DFT results

| Formula | Space group | Theory | Remark | Energy of mixing from NiPt and AlPt in the P4/mmm structure [meV/atom] |
|---|---|---|---|---|
| Al3NiPt4 | I4/mmm | LAK | doubtful: it includes the strain energy of another functional's geometry | -78.37 |
| Pt2NiAl | P4/mmm | PET-OMat-S (machine-learned potential) | doubtful: the cell and its end members may not have kept one structure | -158.9 |